Computed values

| compound | space group | system | functional | remark | result | lab value |
|---|---|---|---|---|---|---|
| orthorhombic Al2B5N4As3 | Imm2 | - | GAM | - | density of states N(E) averaged over approximately EF ± 0.4 eV 0.136 states/eV per atom | - |
| orthorhombic Al2CoCu2Nb | Pmma | -2% uniaxial strain along [010] | r2SCAN+rVV10 | - | density of states N(E) averaged over approximately EF ± 0.4 eV 0.518 states/eV per atom; E_strained − E_unstrained 1.813 meV per atom; uniaxial stress (tension positive) -1.984 GPa | - |
| trigonal Sn5S7 | P-3m1 | - | vdW-DF3-opt2 | - | density of states N(E) averaged over approximately EF ± 0.4 eV 0.406 states/eV per atom | - |
| trigonal Ge3Sn8C | P3m1 | +3% biaxial strain in the (0001) plane, other dimensions held | r²SCAN | - | density of states N(E) averaged over approximately EF ± 0.4 eV 0.155 states/eV per atom; E_strained − E_unstrained 17.31 meV per atom; mean in-plane normal stress in the tension-positive convention 3.121 GPa | - |
| trigonal WTa2Si3C6 | P3m1 | - | LAK | - | density of states N(E) averaged over approximately EF ± 0.4 eV 0.226 states/eV per atom | - |
| rhombohedral Zn2SbTi3O8 | R-3m | - | r²SCAN | - | density of states N(E) averaged over approximately EF ± 0.4 eV 0.359 states/eV per atom | - |
| orthorhombic CrMo11 | Cmmm | - | r²SCAN | - | density of states N(E) averaged over approximately EF ± 0.4 eV 0.627 states/eV per atom | - |
| TaNb2ZrS8 | P-6m2 | - | LDA (VWN) | - | density of states N(E) averaged over approximately EF ± 0.4 eV 0.591 states/eV per atom | - |
| orthorhombic Al6Pd2Ni2Ca | Amm2 | on the lattice of CaNi2Pd2Ga6 | HSE | - | density of states N(E) averaged over approximately EF ± 0.4 eV 0.313 states/eV per atom | - |
| monoclinic Y6Si2PTe3 | C2/m | +3% biaxial strain in the (001) plane | GGA-PBEsol | - | density of states N(E) averaged over approximately EF ± 0.4 eV 0.260 states/eV per atom; E_strained − E_unstrained 17.01 meV per atom; mean in-plane normal stress in the tension-positive convention 3.395 GPa | - |
| orthorhombic Cu2CaO3 | Pmmn | +1.5% uniaxial strain along [100] | HISS | - | density of states N(E) averaged over approximately EF ± 0.4 eV 0.192 states/eV per atom; E_strained − E_unstrained 1.390 meV per atom; uniaxial stress (tension positive) 2.544 GPa | - |
| 2H-TaS2 | P63/mmc | - | optB88-vdW | - | density of states N(E) averaged over approximately EF ± 0.4 eV 0.631 states/eV per atom; energy relative to the Fmm2 phase -2.54 meV per atom | - |
| orthorhombic NiPtCo5Fe5 | Imm2 | - | GAM | - | density of states N(E) averaged over approximately EF ± 0.4 eV 0.695 states/eV per atom; spin polarization P close to the Fermi level -63.58 %; highest spin moment of any atom 3.078 μ_B | - |
| monoclinic NiTiSrAs2 | C2 | - | r²SCAN | - | density of states N(E) averaged over approximately EF ± 0.4 eV 0.582 states/eV per atom; spin polarization P close to the Fermi level 2.54 %; highest spin moment of any atom 0.374 μ_B; configurational energy (I-4m2 ordering taken as zero) 102.2 meV per atom | - |
| trigonal Pt2Ti2VS10 | P-3m1 | - | r2SCAN+D3(BJ) | - | density of states N(E) averaged over approximately EF ± 0.4 eV 0.242 states/eV per atom; spin polarization P close to the Fermi level 50.52 %; highest spin moment of any atom 1.279 μ_B | - |
| tetragonal BiFeO4 | I41/a | at 6 GPa | r2SCAN+rVV10 | - | density of states N(E) averaged over approximately EF ± 0.4 eV 0.208 states/eV per atom; spin polarization P close to the Fermi level 34.85 %; highest spin moment of any atom 2.768 μ_B | - |
| orthorhombic NpSb2 | Cmce | - | GGA-PBEsol | - | density of states N(E) averaged over approximately EF ± 0.4 eV 2.271 states/eV per atom; spin polarization P close to the Fermi level 85.02 %; highest spin moment of any atom 3.513 μ_B | ordered moment = 1.9 μB (LaSb2 type, for Np) |
| monoclinic ordered TiCoSi0.5Ge0.5 | Pm | Pm order with 42% unlike pairs | HSE | - | density of states N(E) averaged over approximately EF ± 0.4 eV 0.501 states/eV per atom | - |
| tetragonal SnIn3Au12 | P4/mmm | - | r²SCAN | - | density of states N(E) averaged over approximately EF ± 0.4 eV 0.320 states/eV per atom | - |
| orthorhombic Al4Cu3CoTa4 | Amm2 | - | r²SCAN | - | density of states N(E) averaged over approximately EF ± 0.4 eV 0.682 states/eV per atom | - |
| orthorhombic ordered Ir2Si0.5Ge0.5 | Pmn21 | +3.6% shear strain between [100] and [001] | HSE | - | density of states N(E) averaged over approximately EF ± 0.4 eV 0.345 states/eV per atom; E_strained − E_unstrained 6.769 meV per atom; shear stress σs 4.402 GPa | - |
| orthorhombic Al2ZnCu3 | Imma | - | GGA-PBEsol | - | density of states N(E) averaged over approximately EF ± 0.4 eV 0.193 states/eV per atom | - |
| rhombohedral Sb4MnSe8 | R-3m | +2.4% biaxial strain in the (0001) plane | MS0 | - | density of states N(E) averaged over approximately EF ± 0.4 eV 0.394 states/eV per atom; spin polarization P close to the Fermi level 12.66 %; highest spin moment of any atom 4.126 μ_B | - |
| tetragonal IrLa2O5 | I4/m | at 2.5 GPa | GGA-PBEsol | - | density of states N(E) averaged over approximately EF ± 0.4 eV 0.560 states/eV per atom | - |
| monoclinic Y3La3P2As4 | C2 | - | HSE | - | density of states N(E) averaged over approximately EF ± 0.4 eV 0.060 states/eV per atom | - |
| orthorhombic W5NbTa2 | Amm2 | - | HSE | - | density of states N(E) averaged over approximately EF ± 0.4 eV 0.470 states/eV per atom | - |
| trigonal WV2N3 | P3 | +2% biaxial strain in the (0001) plane | rev-vdW-DF2 | - | density of states N(E) averaged over approximately EF ± 0.4 eV 0.670 states/eV per atom | - |
| tetragonal PtCo4V2GeSi4 | I4mm | at 2.5 GPa | GGA-PBEsol | - | density of states N(E) averaged over approximately EF ± 0.4 eV 0.679 states/eV per atom; highest spin moment of any atom 0.000 μ_B | - |
| trigonal ordered TiS1.5Se0.25Te0.25 | P3m1 | - | r2SCAN+rVV10 | - | density of states N(E) averaged over approximately EF ± 0.4 eV 0.325 states/eV per atom | - |
| triclinic C12H12I4CuN2 | P-1 | - | optB88-vdW | doubtful: a missing or small moment may come from starting with too little spin, or none | density of states N(E) averaged over approximately EF ± 0.4 eV 0.126 states/eV per atom | - |
| monoclinic Ni2Pd2TiHf2Sb4 | Pm | at 16 GPa | BLYP | - | density of states N(E) averaged over approximately EF ± 0.4 eV 0.377 states/eV per atom | - |
| orthorhombic Co5Nb | Cmmm | no spin | AM05 | - | density of states N(E) averaged over approximately EF ± 0.4 eV 1.616 states/eV per atom | - |